Calculated properties

1. non-defect O atom near the interface of a-In₃GaZn₂O₈ with an a-Al₂O₃ overlayer, 0.1 Å into the amorphous In3GaZn2O8 from interface 1, total charge +1, reaction: O-H → H on another O, sought towards the channel's middle: r2SCAN + transition-state theory with a kT/h prefactor (remark: one path at one site in one model; not checked against measurements) common logarithm of the forward rate coefficient in s⁻¹, with zero-point correction, at 125 °C 7.6, common logarithm of the forward rate coefficient in s⁻¹, with zero-point correction, at 400 °C 10.0, log10(k_rev/s⁻¹) with zero-point energy correction at 125 °C 4.6, log10(k_rev/s⁻¹) with zero-point energy correction at 400 °C 8.2
2. single O vacancy near where noncrystalline Al₂O₃ meets the (11-20) face of ZnO, 5.5 Å into the ZnO from interface 1, total charge +1, reaction: H in the O vacancy → the vacancy + H on a nearby anion: HSE06 + transition-state theory with a kT/h prefactor (remark: one path at one site in one model; not checked against measurements) common logarithm of the forward rate coefficient in s⁻¹, with zero-point correction, at 125 °C -12.1, common logarithm of the forward rate coefficient in s⁻¹, with zero-point correction, at 400 °C -1.7
3. an O vacancy near the interface of HfO2/SiO2 on Si(110), 1.2 Å into the amorphous SiO2 from interface 1, the upper (110) face of Si against SiO2, total charge 0, reaction: Si-Si + H2 → Si-H + H-Si: RPBE + transition-state theory with a kT/h prefactor (remark: one path at one site in one model; not checked against measurements) common logarithm of the forward rate coefficient in s⁻¹, with zero-point correction, at 125 °C -3.3, common logarithm of the forward rate coefficient in s⁻¹, with zero-point correction, at 400 °C 3.6, log10(k_rev/s⁻¹) with zero-point energy correction at 125 °C -14.3, log10(k_rev/s⁻¹) with zero-point energy correction at 400 °C -2.9
4. oxygen vacancy near the a-Al₂O₃/a-InGaZnO₄ interface, 0.6 Å into the amorphous Al2O3 from interface 1, total charge +2, reaction: H in the O vacancy + H on a nearby anion → the vacancy + H2: r2SCAN + transition-state theory with a kT/h prefactor (remark: one path at one site in one model; not checked against measurements) common logarithm of the forward rate coefficient in s⁻¹, with zero-point correction, at 125 °C -2.2, common logarithm of the forward rate coefficient in s⁻¹, with zero-point correction, at 400 °C 4.2, log10(k_rev/s⁻¹) with zero-point energy correction at 125 °C 5.1, log10(k_rev/s⁻¹) with zero-point energy correction at 400 °C 8.5
5. oxygen vacancy near the a-HfO₂/a-In₃GaZn₂O₈ interface, 6.0 Å into the amorphous HfO2 from interface 2, total charge +1, reaction: H in the O vacancy → the vacancy + H on a nearby anion: HISS + transition-state theory with a kT/h prefactor (remark: one path at one site in one model; may include a change elsewhere in the stack; not checked against measurements) common logarithm of the forward rate coefficient in s⁻¹, with zero-point correction, at 125 °C -25.0, common logarithm of the forward rate coefficient in s⁻¹, with zero-point correction, at 400 °C -9.3
6. a Si dangling bond (backed by three O) near the interface of SiO2 on the polar faces of 4H-SiC, 4.6 Å into the amorphous SiO2 from interface 1, the Si face, (0001), of 4H-SiC against SiO2, total charge +1, reaction: Si-H + H on an anion → bare Si + H2: HSE06 + transition-state theory with a kT/h prefactor (remark: one path at one site in one model; the bonds that change differ from those named; this method missed its lab check) common logarithm of the forward rate coefficient in s⁻¹, with zero-point correction, at 125 °C -0.5, common logarithm of the forward rate coefficient in s⁻¹, with zero-point correction, at 400 °C 5.2, log10(k_rev/s⁻¹) with zero-point energy correction at 125 °C 2.6, log10(k_rev/s⁻¹) with zero-point energy correction at 400 °C 7.0
7. a regular O atom near the interface of amorphous SiO2 on amorphous InGaZnO4, 2.2 Å into the amorphous InGaZnO4 from interface 1, total charge +1, reaction: O-H → H on another O, sought towards the channel's middle: r2SCAN + transition-state theory with a kT/h prefactor (remark: one path at one site in one model; not checked against measurements) common logarithm of the forward rate coefficient in s⁻¹, with zero-point correction, at 125 °C 9.6, common logarithm of the forward rate coefficient in s⁻¹, with zero-point correction, at 400 °C 11.2
8. S vacancy near the interface of amorphous HfO₂ on single-layer MoS₂, 1.5 Å into the monolayer MoS2 from interface 1, total charge +1, reaction: H in the S vacancy → the vacancy + H on a nearby anion: HSE06+D3(BJ) + transition-state theory with a kT/h prefactor (remark: one path at one site in one model; not checked against measurements) common logarithm of the forward rate coefficient in s⁻¹, with zero-point correction, at 125 °C -6.6, common logarithm of the forward rate coefficient in s⁻¹, with zero-point correction, at 400 °C 1.6
9. a regular Zn-O bond near the interface of amorphous Al2O3 on amorphous InGa3Zn2O8, 1.6 Å into the amorphous InGa3Zn2O8 from interface 1, total charge 0, reaction: Zn-O + H2O → Zn-OH + H-O: HISS + transition-state theory with a kT/h prefactor (remark: one path at one site in one model; the bonds that change differ from those named; not checked against measurements) common logarithm of the forward rate coefficient in s⁻¹, with zero-point correction, at 125 °C 2.1, common logarithm of the forward rate coefficient in s⁻¹, with zero-point correction, at 400 °C 6.8, log10(k_rev/s⁻¹) with zero-point energy correction at 125 °C 7.3, log10(k_rev/s⁻¹) with zero-point energy correction at 400 °C 9.8
10. Si DB (back bonds: 2 Ge, 1 O) near the HfO₂/SiO₂/Si₀.₇₅Ge₀.₂₅(001) interface (Si₀.₇₅Ge₀.₂₅ pseudomorphic to Si), 0.4 Å into the Si0.75Ge0.25 from interface 4, the lower (001) face of Si0.75Ge0.25 against SiO2, total charge 0, reaction: Si• + H2 → Si-H + H: r2SCAN+rVV10 + transition-state theory with a kT/h prefactor (remark: one path at one site in one model; the released atom ends up bonded, not free; the same calculation in HSE06 missed its lab check) common logarithm of the forward rate coefficient in s⁻¹, with zero-point correction, at 125 °C 2.3, common logarithm of the forward rate coefficient in s⁻¹, with zero-point correction, at 400 °C 6.9
11. a Si dangling bond (backed by three N) near the interface of Si3N4 on the polar faces of Al0.25Ga0.75N, 1.0 Å into the amorphous Si3N4 from interface 2, the N face, (000-1), of Al0.25Ga0.75N against Si3N4, total charge 0, reaction: among the atoms of Si• + HCl, a step that breaks N-Si and Si-H and forms N-H and Si-Cl: RPBE + transition-state theory with a kT/h prefactor (remark: one path at one site in one model; a more direct path may be much lower; not checked against measurements) common logarithm of the forward rate coefficient in s⁻¹, with zero-point correction, at 125 °C -1.2, common logarithm of the forward rate coefficient in s⁻¹, with zero-point correction, at 400 °C 4.8
12. Si dangling bond back-bonded to three Si atoms near the Al₂O₃/Si(001) interface, 0.9 Å into the Si from interface 1, the upper (001) face of Si against Al2O3, total charge +1, reaction: Si-H + H on an anion → bare Si + H2: r2SCAN + transition-state theory with a kT/h prefactor (remark: one path at one site in one model; the same calculation in HSE06 missed its lab check) common logarithm of the forward rate coefficient in s⁻¹, with zero-point correction, at 125 °C -8.1, common logarithm of the forward rate coefficient in s⁻¹, with zero-point correction, at 400 °C 0.7
13. Si dangling bond back-bonded to two N and one O near the Si₄O₅N₂/Si(001) interface, 1.9 Å into the amorphous Si4O5N2 from interface 1, total charge 0, reaction: Si• + HCl → Si-Cl + H: RPBE + transition-state theory with a kT/h prefactor (remark: one path at one site in one model; an end point may not be fully relaxed; not checked against measurements) common logarithm of the forward rate coefficient in s⁻¹, with zero-point correction, at 125 °C 3.4, common logarithm of the forward rate coefficient in s⁻¹, with zero-point correction, at 400 °C 7.5, log10(k_rev/s⁻¹) with zero-point energy correction at 125 °C 9.6, log10(k_rev/s⁻¹) with zero-point energy correction at 400 °C 11.2
14. regular Hf-O bond near the interface of orthorhombic Hf0.5Zr0.5O2(100) on amorphous SiO2, 0.2 Å into the orthorhombic Hf0.5Zr0.5O2 from interface 1, total charge 0, reaction: Hf-O + H2 → Hf-H + H-O: r2SCAN+rVV10 + transition-state theory with a kT/h prefactor (remark: one path at one site in one model; not checked against measurements) common logarithm of the forward rate coefficient in s⁻¹, with zero-point correction, at 125 °C -19.4, common logarithm of the forward rate coefficient in s⁻¹, with zero-point correction, at 400 °C -6.0, log10(k_rev/s⁻¹) with zero-point energy correction at 125 °C -10.3, log10(k_rev/s⁻¹) with zero-point energy correction at 400 °C -0.6
15. silicon dangling bond with two Si neighbors and one O neighbor, near the interface between Si(001) and SiO₂, 1.2 Å into the Si from interface 1, total charge 0, reaction: Si-H + H′2 → Si-H′ + HH′: r2SCAN+rVV10 + transition-state theory with a kT/h prefactor (remark: one path at one site in one model; the same calculation in HSE06 missed its lab check) common logarithm of the forward rate coefficient in s⁻¹, with zero-point correction, at 125 °C -13.5, common logarithm of the forward rate coefficient in s⁻¹, with zero-point correction, at 400 °C -2.5, log10(k_rev/s⁻¹) with zero-point energy correction at 125 °C -4.5, log10(k_rev/s⁻¹) with zero-point energy correction at 400 °C 2.8
16. an As dangling bond (backed by one Al, one Ga and one In) near the interface of Al2O3 on As-terminated In0.5Ga0.5As(001), 1.1 Å into the In0.5Ga0.5As from interface 1, the upper As-terminated (001) face of In0.5Ga0.5As against Al2O3, total charge +1, reaction: As-H + H on an anion → bare As + H2: r2SCAN + transition-state theory with a kT/h prefactor (remark: one path at one site in one model; the bonds that change differ from those named; not checked against measurements) common logarithm of the forward rate coefficient in s⁻¹, with zero-point correction, at 125 °C 2.8, common logarithm of the forward rate coefficient in s⁻¹, with zero-point correction, at 400 °C 7.1, log10(k_rev/s⁻¹) with zero-point energy correction at 125 °C 4.0, log10(k_rev/s⁻¹) with zero-point energy correction at 400 °C 7.9